DFT results

Within PBEsol, HfSi2O6 (No. 15) is found to have a calculated smallest valence-to-conduction band separation at the same k-point of 5.57 eV and a calculated fundamental gap including spin–orbit effects of 5.55 eV.